Simulation summary

1. beta-Si<sub>3</sub>N<sub>4</sub>, germanium–carbon complex (Ge<sub>Si</sub>–C<sub>Si</sub>), total spin moment of 1 μB in the +1 charge state and 0 μB in the 0 charge state, with a metastable structure in the 0 charge state: DD-r²SCAN + one-dimensional multiphonon theory with HSE06 coupling (remark: one vibration describes it poorly; from an extrapolated curve; such values missed their lab check badly, and real capture can be far faster) direct multiphonon capture cross-section at 300 K (hole capture at charge 0) 7.1e-15 cm²